Calculated properties

Q: What does r2SCAN+rVV10 give for MgCdGe2As4 [I-4]?
A: The C11 is 93.8 GPa, the C12 is 48.0 GPa, the C13 is 50.7 GPa, the C33 is 79.0 GPa, the C44 is 41.6 GPa and the C66 is 37.3 GPa.

Q: What does r2SCAN+rVV10 give for TlSmTe2 [R-3m]?
A: The C11 is 62.8 GPa, the C12 is 16.8 GPa, the C13 is 25.1 GPa, the C33 is 55.8 GPa, the C44 is 29.7 GPa and the C14 is 13.0 GPa.

Q: What does r²SCAN give for ZnTaNbO6 [P2_12_12]?
A: The C44 is 63.5 GPa, the C55 is 78.9 GPa and the C66 is 82.3 GPa.

Q: What does r²SCAN give for KNd(SO4)2 [P-1]?
A: The C11 is 81.3 GPa, the C12 is 29.7 GPa, the C13 is 30.7 GPa, the C22 is 105 GPa, the C23 is 28.6 GPa and the C33 is 42.1 GPa.

Q: What does r²SCAN give for SmNi2B2 [C2/c]?
A: The C11 is 309 GPa, the C12 is 116 GPa, the C13 is 97.0 GPa, the C22 is 212 GPa, the C23 is 153 GPa and the C33 is 272 GPa.

Task: estimate the r²SCAN result for PdNb2O6 [C2/c].
Answer: C46 -7.7 GPa

Task: estimate the r²SCAN result for Au3Zn2Al2 [C2/m].
Answer: C44 34.6 GPa, C55 30.9 GPa, C66 43.2 GPa, C15 30.8 GPa, C25 -16.2 GPa and C35 0.8 GPa

Q: What does r2SCAN+rVV10 give for C2H10N2O12S4Zn3 [C2/c]?
A: The C11 is 36.7 GPa, the C12 is 17.1 GPa, the C13 is 16.1 GPa, the C22 is 60.4 GPa, the C23 is 26.2 GPa and the C33 is 43.7 GPa.

Q: What does r²SCAN give for AgPd2F6 [C2/m]?
A: The C46 is 7.7 GPa.

Task: estimate the r²SCAN result for SrBi2SnO6 [R3] (remark: elastically unstable).
Answer: C15 -24.9 GPa

Task: estimate the r2SCAN+rVV10 result for TiTa2S6 [C2/m].
Answer: C44 42.6 GPa, C55 47.3 GPa, C66 31.9 GPa, C15 21.8 GPa, C25 12.8 GPa and C35 38.5 GPa

Q: What does r²SCAN give for Pt5AgP [P4/mmm]?
A: The C11 is 283 GPa, the C12 is 225 GPa, the C13 is 170 GPa, the C33 is 301 GPa, the C44 is 48.3 GPa and the C66 is 119 GPa.

Q: What does r²SCAN give for LaScZn10 [Pmmm]?
A: The C44 is 30.5 GPa, the C55 is 56.3 GPa and the C66 is 64.3 GPa.

Task: estimate the r²SCAN result for Zr5Ru3 [P4/mmm].
Answer: C11 299 GPa, C12 90.4 GPa, C13 96.7 GPa, C33 235 GPa, C44 66.0 GPa and C66 50.6 GPa

Q: What does r2SCAN+rVV10 give for C6H9Br2IN2 [P-1]?
A: The C11 is 19.4 GPa, the C12 is 8.4 GPa, the C13 is 7.4 GPa, the C22 is 23.1 GPa, the C23 is 8.2 GPa and the C33 is 23.5 GPa.

Q: What does r²SCAN give for BaC2O4·H2O [C2/m]?
A: The C44 is 10.0 GPa, the C55 is 24.5 GPa, the C66 is 8.5 GPa, the C15 is -11.8 GPa, the C25 is -2.1 GPa and the C35 is -9.9 GPa.

Q: What does r²SCAN give for AgPt2S3 [P-3m1]?
A: The C11 is 144 GPa, the C12 is 58.0 GPa, the C13 is 47.4 GPa, the C33 is 76.5 GPa, the C44 is 13.5 GPa and the C14 is 5.3 GPa.

Task: estimate the r²SCAN result for Sr3Rh4Al12 [P63/mmc].
Answer: C11 207 GPa, C12 68.5 GPa, C13 48.4 GPa, C33 214 GPa and C44 67.2 GPa

Q: What does r2SCAN+rVV10 give for CsBa2SnS4Cl [I4/mcm]?
A: The C11 is 53.9 GPa, the C12 is 18.5 GPa, the C13 is 25.4 GPa, the C33 is 78.7 GPa, the C44 is 26.5 GPa and the C66 is 19.4 GPa.

Q: What does r2SCAN+rVV10 give for InSn2Sb3 [I4/mmm]?
A: The C11 is 95.5 GPa, the C12 is 61.8 GPa, the C13 is 22.5 GPa, the C33 is 138 GPa, the C44 is 17.4 GPa and the C66 is 57.0 GPa.

Task: estimate the r²SCAN result for Fe2Ga3 [P-3m1].
Answer: C11 192 GPa, C12 85.8 GPa, C13 35.2 GPa, C33 277 GPa, C44 51.1 GPa and C14 -12.5 GPa

Q: What does r²SCAN give for FeRh2Pt5 [Fmmm]?
A: The C11 is 401 GPa, the C12 is 191 GPa, the C13 is 139 GPa, the C22 is 337 GPa, the C23 is 199 GPa and the C33 is 412 GPa.

Task: estimate the r²SCAN result for Pt9AuAl2 [P4/mmm].
Answer: C11 307 GPa, C12 216 GPa, C13 203 GPa, C33 314 GPa, C44 74.5 GPa and C66 108 GPa

Task: estimate the r²SCAN result for YAgGa [Imm2].
Answer: C44 43.4 GPa, C55 57.5 GPa and C66 39.4 GPa

Task: estimate the r²SCAN result for LaMgZn2Al [I-4m2].
Answer: C11 130 GPa, C12 24.8 GPa, C13 45.3 GPa, C33 107 GPa, C44 53.1 GPa and C66 43.7 GPa

Task: estimate the r2SCAN+rVV10 result for Sr14Sn3As12 [R3].
Answer: C11 81.4 GPa, C12 26.2 GPa, C13 27.1 GPa, C33 63.5 GPa, C44 29.4 GPa and C14 2.4 GPa

Task: estimate the r2SCAN+U result for BaMoO3 [C222_1].
Answer: C44 45.2 GPa, C55 40.1 GPa and C66 57.8 GPa

Q: What does r²SCAN give for Cu2WO4 [P-1]?
A: The C44 is 24.4 GPa, the C55 is 26.7 GPa, the C66 is 27.4 GPa, the C14 is -0.1 GPa, the C15 is -14.6 GPa and the C16 is -35.2 GPa.

Task: estimate the r²SCAN result for La3Au2Zn [P4/mmm].
Answer: C11 91.5 GPa, C12 50.4 GPa, C13 47.5 GPa, C33 86.9 GPa, C44 22.1 GPa and C66 28.1 GPa

Q: What does r2SCAN+U give for LaMgNiFeO6 [Pc]?
A: The C44 is 74.4 GPa, the C55 is 81.9 GPa, the C66 is 76.6 GPa, the C15 is 2.2 GPa, the C25 is -2.6 GPa and the C35 is 6.4 GPa.

Task: estimate the r2SCAN+rVV10 result for TeSe2 [C2/m].
Answer: C11 22.8 GPa, C12 10.9 GPa, C13 12.7 GPa, C22 72.3 GPa, C23 22.6 GPa and C33 40.6 GPa

Q: What does r²SCAN give for Ag5BiF8 [I-4]?
A: The C11 is 75.0 GPa, the C12 is 51.4 GPa, the C13 is 54.9 GPa, the C33 is 102 GPa, the C44 is -0.4 GPa and the C66 is 1.4 GPa.